{"compound": "14H-SiC", "system": "uniaxially strained by -1.6% along [11̄00]", "method": "PBEsol", "mh* (harmonic average over directions) [mₑ]": 0.700, "energy relative to the unstrained structure [meV per atom]": 3.905, "uniaxial stress σ (positive in tension) [GPa]": -7.515, "experiment": "unstrained SiC (6H, P63mc): hole mass = 1 m_e (single overall value)"}
{"compound": "elpasolite Cs₂KInF₆", "space_group": "Fm3̄m", "method": "PBE", "remark": "doubtful", "mh* (harmonic average over directions) [mₑ]": 6.938}
{"compound": "TiGeSi2O8", "space_group": "P3m1", "system": "at 15 GPa", "method": "PBEsol", "remark": "doubtful", "mh* (harmonic average over directions) [mₑ]": 1.755}
{"compound": "ordered Cd₀.₂Zn₀.₈O", "space_group": "I4̄m2", "system": "fixed MgZn₄O₅ cell", "method": "PBEsol", "remark": "doubtful", "mh* (harmonic average over directions) [mₑ]": 0.222}
{"compound": "ordered Sn₀.₂₅Si₀.₇₅C", "space_group": "Amm2", "system": "uniaxially strained by +0.8% along [100]", "method": "PBE", "mh* (harmonic average over directions) [mₑ]": 0.457}
{"compound": "CdMnS₂", "space_group": "R3m", "method": "PBEsol", "remark": "not the ground state", "mh* (harmonic average over directions) [mₑ]": 0.231, "maximum local spin moment [μ_B]": 4.281}
{"compound": "Mg₂SiO₄", "space_group": "Fd3̄m", "method": "PBE+D3(BJ)", "remark": "doubtful", "mh* (harmonic average over directions) [mₑ]": 5.794}
{"compound": "MgAgAs-type TiPtGe", "system": "+0.8% (001) biaxial strain", "method": "PBE+SOC", "mh* (harmonic average over directions) [mₑ]": 0.667}
{"compound": "ordered Sb₂Se₁.₅S₁.₅", "space_group": "Pmn2₁", "system": "(010) biaxial strain, ε∥ = -2.4%, ε⊥ = 0", "method": "PBE+D3(BJ)", "mh* (harmonic average over directions) [mₑ]": 1.149, "energy relative to the unstrained structure [meV per atom]": 10.16, "mean biaxial stress (tension positive) [GPa]": -2.834}
{"compound": "sulvanite Cu₃NbS₄", "system": "uniaxially strained by +2% along [001]", "method": "PBEsol", "mh* (harmonic average over directions) [mₑ]": 0.778, "energy relative to the unstrained structure [meV per atom]": 2.271, "uniaxial stress σ (positive in tension) [GPa]": 1.924}
{"compound": "pyrochlore La2Ti2O7", "space_group": "Fd-3m", "method": "PBEsol", "mh* (harmonic average over directions) [mₑ]": 0.648}
{"compound": "Sb₂S₃", "space_group": "C2/m", "method": "PBE+D3(BJ)", "mh* (harmonic average over directions) [mₑ]": 0.473}
{"compound": "Ga3P2As", "space_group": "P3m1", "system": "+4.5% shear strain between [11-20] and [0001]", "method": "PBE+D3(BJ)", "mh* (harmonic average over directions) [mₑ]": 0.181}
{"compound": "ordered In₀.₅Ga₀.₅S", "space_group": "P6₃mc", "method": "vdW-DF-cx", "mh* (harmonic average over directions) [mₑ]": 0.278, "Voigt–Reuss–Hill shear modulus [GPa]": 19.43, "polycrystalline Young's modulus (Hill) [GPa]": 48.99, "elastic stiffness coefficient c11 [GPa]": 85.85, "elastic stiffness coefficient c12 [GPa]": 26.91}
{"compound": "Rb₂NaSbCl₆", "space_group": "Fm3̄m", "method": "rSCAN", "mh* (harmonic average over directions) [mₑ]": 2.191}
{"compound": "ordered In₀.₄Ga₀.₆N", "space_group": "R3m", "method": "r2SCAN", "mh* (harmonic average over directions) [mₑ]": 0.286}
{"compound": "SI", "space_group": "Aea2", "method": "rev-vdW-DF2", "mh* (harmonic average over directions) [mₑ]": 0.545}
{"compound": "ordered AlP₀.₆₂₅As₀.₃₇₅", "space_group": "Pm", "method": "PBEsol", "mh* (harmonic average over directions) [mₑ]": 0.349}
{"compound": "ordered GaP₀.₇₅As₀.₂₅", "space_group": "I4̄2m", "method": "PBEsol", "mh* (harmonic average over directions) [mₑ]": 0.178, "Voigt–Reuss–Hill shear modulus [GPa]": 50.67, "polycrystalline Young's modulus (Hill) [GPa]": 125.7, "elastic stiffness coefficient c11 [GPa]": 128.1, "elastic stiffness coefficient c12 [GPa]": 57.24}
{"compound": "BaPbSn₂O₆", "space_group": "I4mm", "method": "LDA+U", "remark": "doubtful", "mh* (harmonic average over directions) [mₑ]": 1.198}
{"compound": "GeSi₂O₆", "space_group": "C222", "system": "-3% (001) biaxial strain", "method": "PBEsol", "remark": "doubtful", "mh* (harmonic average over directions) [mₑ]": 2.401}
{"compound": "Al₇PAs₅Sb", "space_group": "R3m", "method": "LDA", "mh* (harmonic average over directions) [mₑ]": 0.302}
{"compound": "ordered Cd₀.₈Hg₀.₂Te", "space_group": "Imm2", "system": "uniaxially strained by +1.5% along [100]", "method": "LDA", "mh* (harmonic average over directions) [mₑ]": 0.093, "energy relative to the unstrained structure [meV per atom]": 0.921, "uniaxial stress σ (positive in tension) [GPa]": 0.593}
{"compound": "Mg3ZnO4", "space_group": "Pm-3m", "system": "+2.25% shear strain between [001] and [110]", "method": "revPBE+U+D4", "remark": "doubtful", "mh* (harmonic average over directions) [mₑ]": 1.006}